Calculated properties

Q: What does r2SCAN + T-matrix and Boltzmann transport give for a Fe-on-Hf substitution (FeHf) in m-HfO2 (1 × 10^20 defects per cm^3, each with charge -2 and 4 unpaired electrons, no scattering by free carriers, mean over crystal directions) (remark: this method missed its lab check on dopants that give free carriers; the defect's scattering is probably a little low; leaves out scattering by the defect's spin or reorientation; the host's anharmonic force constants fit less well than usual)?
A: The lattice thermal conductivity (T = 300 K, boundary mean free path Λb = 20 nm) is 4.85 W/(m K), the lattice thermal conductivity (T = 300 K, boundary mean free path Λb = 100 nm) is 7.28 W/(m K) and the lattice thermal conductivity (T = 300 K, boundary mean free path Λb = 1000 nm) is 9.98 W/(m K).

Task: estimate the DFT (r2SCAN) result for the complex formed by a N-on-C substitution and a C-on-Si antisite defect (NC–CSi) in 4H-SiC [P6_3mc, #186] (ground-state configuration in each charge state) (remark: not checked against measurements).
Answer: trace of the relaxation volume tensor for q = +1, EF at the VBM -8.5 Å^3, defect relaxation volume in charge state +1 at EF = E_CBM -8.1 Å^3, dE_f/dε_∥ ((001) biaxial strain, tension positive, charge state +1, EF = E_VBM) 116 meV/%, strain derivative of the defect formation energy for uniaxial stress along [100] (tensile strain positive), charge state +1, EF at the VBM, minimum over defect orientations -4 meV/% and max ∂E_form/∂ε for [100] uniaxial stress, tension positive, maximum taken over orientations, charge state q = +1, εF = VBM 147 meV/%

Q: What does RPBE//r2SCAN+rVV10 give for the reaction Zr* + 4 F* + C2H6(g) → Zr vacancy + ZrF3(C2H5)(g) + HF(g) at a top Zr atom (originally bonded to 6 F; already out on the surface, 6.4 Å from its lattice site) on fluorinated monoclinic ZrO2(-111), with 18.0 F per nm² (in a rebuilt form of the surface, 1.33 nm² cell) (remark: r2SCAN+rVV10 missed its lab check on which materials etch; the surface has many rebuilt forms, and lower ones may exist; the surface is metastable, as it has a lower form)?
A: The overall reaction energy per removed atom is 3.32 eV.

Task: estimate the transition-state theory on HSE06-D3(BJ)//r2SCAN+rVV10 with a CCSD(T) cluster correction result for the reaction O-H* + GeCl4 + MeNH2 → O-GeCl3* + MeNH2·HCl (first ligand exchange) on α-cristobalite SiO2(101) at a hydroxyl coverage of 4.9 nm⁻² (one OH per silanol Si) (1.63 nm² supercell) (remark: r2SCAN+rVV10 missed its lab check on barriers; the products lie above the transition state).
Answer: common logarithm of the rate coefficient in s⁻¹ for reaction from the adsorbed state at T = 100 °C 5.0, common logarithm of the rate coefficient in s⁻¹ for reaction from the adsorbed state at T = 200 °C 6.3, common logarithm of the rate coefficient in s⁻¹ for reaction from the adsorbed state at T = 300 °C 7.2 and common logarithm of the rate coefficient in s⁻¹ for reaction from the adsorbed state at T = 400 °C 7.8

Q: What does PBE0-D3(BJ)/SMD//B3LYP-D4 give for the wet-chemical oxidation by aqueous H2SO5 of the Si-Si bond of SiH(OH)-Si on a Si(100)-like edge of a 10-atom Si cage cluster passivated with H (3 further explicit waters, etchant at 1 mol/L, its parts already together, a second alternative to the lowest path found, multistep oxidation) (remark: this method missed its lab check)?
A: The Gibbs free energy barrier at 25 °C (largest rise from the reactants or any preceding minimum) is 100.5 kJ/mol.

Task: estimate the rev-vdW-DF2 result for an ordered monolayer of the thiol C11H22S (R-SH → RS* + ½ H2, R = undec-10-enyl) on bare Au(111) (3.92 molecules per nm², 2 per cell) (remark: this kind of calculation missed its lab check; without the metal adatoms that real thiolates bind; such tilts were far too large; without the herringbone reconstruction).
Answer: average tail tilt angle from the surface normal 46.5 deg

Q: What does hybrid DFT (HSE06) give for the complex formed by a Si-on-Al substitution and a C-on-O substitution (SiAl–CO) in α-Al2O3 [R-3c, #167] (charge 0, spin 1/2, about C1 symmetry, nucleus: O with 4 Al at 1.86 to 1.97 Å, 2.73 Å from the atom with the most spin)?
A: The smallest-magnitude principal value of the ¹⁷O hyperfine tensor is -22.3 MHz, the ¹⁷O A-tensor eigenvalue of intermediate magnitude is -22.3 MHz, the largest-magnitude principal value of the ¹⁷O hyperfine tensor is -39.8 MHz and the core contribution to the ¹⁷O Fermi contact term is 4.23 MHz.

Task: estimate the r2SCAN ΔSCF on r2SCAN+rVV10 geometries result for a surface Si atom (bonded to 3 Si, and to V of the adsorbate; level with the adsorbate-free surface's top heavy atom) beside the adsorbed product of the step Si-H* + VO(OiPr)3 → Si-VO(OiPr)2* + iPrOH on silicon (100) surface in the 2×1 reconstruction with one hydrogen atom bonded to each dimer atom (coverage 0.85 × 10¹⁴ cm⁻²) (remark: its lab check passed, but had no case like this; the product may have lower forms).
Answer: Si 2p3/2 core ionization energy (relative to the vacuum level of the surface with no adsorbate, calibrated using one experimental peak) 103.69 eV, Si 2p3/2 binding energy shift relative to the substrate peak -0.16 eV, ΔBE_initial(Si 2p3/2) vs. substrate peak -0.18 eV and final-state (screening) contribution to the Si 2p3/2 binding energy shift from the substrate line 0.02 eV

Task: estimate the r2SCAN on r2SCAN+rVV10 geometries result for a surface Cu atom (bonded to 9 Cu, and to F of the adsorbate; 0.1 Å above the adsorbate-free surface's top heavy atom; one of 7 alike) beside the adsorbed product of the step MoF6 → MoF5* + F* on uncovered (111) face of copper (coverage 1.14 × 10¹⁴ cm⁻²) (remark: may be in another magnetic state; the product may have lower forms).
Answer: Bader effective charge of copper in the ground state 0.20 e, Cu Bader charge (core-hole state, incl. hole charge) 0.70 e and range (max − min) of Cu 2p3/2 shifts over like atoms in the initial-state approximation 0.39 eV

Task: estimate the HSE06 on r2SCAN geometries result for a recoiling Te atom in Sb2Te3 (Bi2Te3-type, 6 Sb nearest neighbours, 140 atoms, 0 K, lattice fixed at r2SCAN+rVV10, PKA launched about 3° off [10-10], 36° away from a bonded neighbour, passing 1.9 Å from the Sb atom lying 2.6 Å ahead, one run with an 10.9 eV PKA) (remark: not checked against measurements).
Answer: E_stored (relaxed defect configuration) 0.97 eV

Q: What does DFT (LDA) give for rock-salt-structured CaO with Ca-site Sr substitution (8 in 16 f.u.) (SQS, no configurational averaging, zero stress, space group: P1, pseudocubic axes: a ≤ b ≤ c) (remark: the same calculation in PBEsol on the r2SCAN+rVV10 structure missed its lab check)?
A: The ε∞ along a is 3.89, the high-frequency dielectric constant along b is 3.89 and the optical dielectric constant along the c axis is 3.89.

Task: estimate the hybrid DFT (HSE06) result for the complex formed by a P-on-N substitution and a Mn-on-Ga substitution (PN–MnGa) in wurtzite GaN (charge +1, spin 3/2, about Cs symmetry, nucleus: N with 1 Mn at 1.89 Å and 3 Ga at 1.98 to 1.99 Å, 1.89 Å from the atom with the most spin).
Answer: local p-channel spin population (PAW-sphere projection) -0.082 electrons

Task: estimate the HSE06 on r2SCAN+rVV10 geometries result for polar o-HfO2 with 6.25% of the cations replaced by Gd and 1.56% of the O sites left vacant as compensation (epitaxially strained to the (001) plane of the polar phase at -1% biaxial strain, in its own lowest-energy orientation, single Hf30Gd2O63 SQS) (remark: not checked against measurements).
Answer: energy relative to the polar orthorhombic Pca2_1 film 0.0 meV per formula unit

Q: What does ωB97X-D3(BJ) give for the reactant complex (RC) of the protolysis AlCl2F(g) + HCl(g) → AlCl3(g) + HF(g) (in the singlet electronic state)?
A: The entropy with respect to the infinitely separated reactants (298 K, 1 bar) is -120.2 J/(mol K) and the net Hirshfeld charge on the first reactant moiety is -0.28 e.

Q: What does DFT (LDA) give for a bilayer of GaSe-type GaInSe2 (Se-Ga-In-Se from the bottom) on ZrSe2 in AbC CbbC stacking (stacking order: bottom → top, anions: uppercase, in-plane lattices: strained to match) (remark: not checked against measurements)?
A: The energy relative to AbC AccA stacking is 74.17 meV per unit cell, the interlayer distance between facing atomic planes is 3.595 Å and the out-of-plane potential difference (top minus bottom, in vacuum) is -43.2 mV.

Task: estimate the CCSD(T)//ωB97X-D3(BJ) result for the gas-phase dissociative ionization e⁻ + CuCp(C2H4) → Cu(C2H4) + Cp⁺ + 2 e⁻ (remark: not checked against measurements).
Answer: thermochemical onset at 0 K 12.68 eV